Within scalar-relativistic CCSD(T), an isolated pair of neutral Li and Re atoms (lowest electronic state found, relative to the separate atoms) (remark: not checked against measurements) is found to have an interaction energy (0.125 Å apart) of 9387.3 eV, an interaction energy (0.15 Å apart) of 6685.6 eV, an interaction energy (0.2 Å apart) of 3689.4 eV, an interaction energy (0.25 Å apart) of 2238.3 eV, an interaction energy (0.3 Å apart) of 1461.7 eV and an interaction energy (0.35 Å apart) of 1000.1 eV. Within scalar-relativistic Hartree-Fock, a free pair of neutral germanium and thallium atoms (zero of energy at infinitely separated atoms, lowest electronic state obtained) (remark: not checked against measurements) is found to have an interaction energy (0.8 Å apart) of 567.2 eV, an interaction energy (0.9 Å apart) of 352.7 eV and an interaction energy (1 Å apart) of 221.4 eV. an isolated neutral Ag–Ag atom pair (zero of energy at infinitely separated atoms, lowest electronic state obtained) was studied in scalar-relativistic Hartree-Fock (remark: not checked against measurements), where its interaction energy (0.35 Å apart) equals 8624.6 eV, its interaction energy (0.4 Å apart) equals 5927.6 eV, its interaction energy (0.45 Å apart) equals 4263.8 eV, its interaction energy (0.5 Å apart) equals 3165.1 eV, its interaction energy (0.6 Å apart) equals 1809.8 eV and its interaction energy (0.7 Å apart) equals 1032.2 eV. a free pair of neutral zirconium and xenon atoms (zero of energy at infinitely separated atoms, lowest electronic state obtained) was studied in scalar-relativistic ωB97M-V (remark: not checked against measurements), where its interaction energy (2.4 Å apart) equals 1.788 eV, its interaction energy (2.6 Å apart) equals 0.839 eV, its interaction energy (2.8 Å apart) equals 0.420 eV, its interaction energy (3 Å apart) equals 0.239 eV and its interaction energy (3.25 Å apart) equals 0.139 eV. Within scalar-relativistic Hartree-Fock, a free pair of neutral neon and gold atoms (zero of energy at infinitely separated atoms, lowest electronic state obtained) (remark: not checked against measurements) is found to have an interaction energy (0.6 Å apart) of 660.9 eV, an interaction energy (0.7 Å apart) of 387.0 eV, an interaction energy (0.8 Å apart) of 237.4 eV, an interaction energy (0.9 Å apart) of 148.9 eV, an interaction energy (1 Å apart) of 94.72 eV and an interaction energy (1.1 Å apart) of 60.94 eV. an isolated pair of neutral Ni and Se atoms (lowest electronic state found, relative to the separate atoms) was studied in scalar-relativistic Hartree-Fock (remark: not checked against measurements), where its interaction energy (2 Å apart) equals 0.301 eV. a free pair of neutral chromium and molybdenum atoms (zero of energy at infinitely separated atoms, lowest electronic state obtained) was studied in scalar-relativistic PBE0 (remark: not checked against measurements), where its interaction energy (0.6 Å apart) equals 939.1 eV, its interaction energy (0.7 Å apart) equals 524.6 eV, its interaction energy (0.8 Å apart) equals 289.8 eV, its interaction energy (0.9 Å apart) equals 163.8 eV, its interaction energy (1 Å apart) equals 94.17 eV and its interaction energy (1.1 Å apart) equals 53.95 eV. Within scalar-relativistic ωB97M-V, a free pair of neutral gallium and rubidium atoms (zero of energy at infinitely separated atoms, lowest electronic state obtained) (remark: not checked against measurements) is found to have an interaction energy (0.6 Å apart) of 1045.6 eV, an interaction energy (0.7 Å apart) of 579.6 eV, an interaction energy (0.8 Å apart) of 337.8 eV, an interaction energy (0.9 Å apart) of 209.1 eV, an interaction energy (1 Å apart) of 135.6 eV and an interaction energy (1.1 Å apart) of 90.60 eV. a free pair of neutral germanium and tantalum atoms (zero of energy at infinitely separated atoms, lowest electronic state obtained) was studied in scalar-relativistic Hartree-Fock (remark: not checked against measurements; lacks spin-orbit coupling, which matters here), where its interaction energy (1 Å apart) equals 180.0 eV, its interaction energy (1.1 Å apart) equals 114.9 eV, its interaction energy (1.2 Å apart) equals 74.20 eV, its interaction energy (1.3 Å apart) equals 48.52 eV, its interaction energy (1.4 Å apart) equals 32.15 eV and its interaction energy (1.5 Å apart) equals 21.01 eV. Within scalar-relativistic r2SCAN, a free pair of neutral lanthanum and lutetium atoms (zero of energy at infinitely separated atoms, lowest electronic state obtained) (remark: not checked against measurements; r2SCAN's free La atom has a configuration that isn't the lowest in CCSD(T)) is found to have an interaction energy (1.8 Å apart) of 9.140 eV, an interaction energy (2 Å apart) of 3.071 eV, an interaction energy (2.2 Å apart) of 0.183 eV, an interaction energy (2.4 Å apart) of -1.064 eV and an interaction energy (2.6 Å apart) of -1.657 eV. a free pair of neutral strontium and cesium atoms (zero of energy at infinitely separated atoms, lowest electronic state obtained) was studied in scalar-relativistic ωB97M-V (remark: not checked against measurements), where its interaction energy (3.75 Å apart) equals 0.271 eV, its interaction energy (4 Å apart) equals 0.076 eV and its interaction energy (4.4 Å apart) equals -0.073 eV. Within scalar-relativistic CCSD(T), an isolated pair of neutral Al and La atoms (lowest electronic state found, relative to the separate atoms) (remark: not checked against measurements) is found to have an interaction energy (0.25 Å apart) of 7734.4 eV, an interaction energy (0.3 Å apart) of 5147.0 eV, an interaction energy (0.4 Å apart) of 2460.8 eV, an interaction energy (0.45 Å apart) of 1776.4 eV, an interaction energy (0.5 Å apart) of 1324.7 eV and an interaction energy (0.6 Å apart) of 784.1 eV. Within scalar-relativistic Hartree-Fock, a free pair of neutral silicon and titanium atoms (zero of energy at infinitely separated atoms, lowest electronic state obtained) (remark: not checked against measurements) is found to have an interaction energy (0.15 Å apart) of 10712.6 eV, an interaction energy (0.2 Å apart) of 6131.1 eV, an interaction energy (0.25 Å apart) of 3887.0 eV, an interaction energy (0.3 Å apart) of 2670.5 eV, an interaction energy (0.35 Å apart) of 1834.8 eV and an interaction energy (0.4 Å apart) of 1285.3 eV. a free pair of neutral lithium and lead atoms (zero of energy at infinitely separated atoms, lowest electronic state obtained) was studied in scalar-relativistic MP2 (remark: not checked against measurements; lacks spin-orbit coupling, which matters here), where its interaction energy (1.3 Å apart) equals 13.12 eV, its interaction energy (1.4 Å apart) equals 9.113 eV, its interaction energy (1.5 Å apart) equals 6.149 eV, its interaction energy (1.6 Å apart) equals 3.956 eV, its interaction energy (1.8 Å apart) equals 1.166 eV and its interaction energy (2 Å apart) equals -0.304 eV. Within scalar-relativistic r2SCAN, a free pair of neutral bromine and platinum atoms (zero of energy at infinitely separated atoms, lowest electronic state obtained) (remark: not checked against measurements) is found to have an interaction energy (0.8 Å apart) of 579.5 eV, an interaction energy (0.9 Å apart) of 355.6 eV and an interaction energy (1 Å apart) of 219.8 eV. a free pair of neutral argon and silver atoms (zero of energy at infinitely separated atoms, lowest electronic state obtained) was studied in scalar-relativistic LDA (remark: not checked against measurements), where its interaction energy (0.6 Å apart) equals 880.5 eV, its interaction energy (0.7 Å apart) equals 524.9 eV, its interaction energy (0.8 Å apart) equals 310.0 eV, its interaction energy (0.9 Å apart) equals 188.5 eV, its interaction energy (1 Å apart) equals 119.0 eV and its interaction energy (1.1 Å apart) equals 77.30 eV.